DFT-r2SCAN run on InGa3AlSb5 in Cm, +1.5% uniaxial strain along [1-100] finished: strain energy per atom = 1.559 meV/atom, uniaxial stress (tension positive) = 1.157 GPa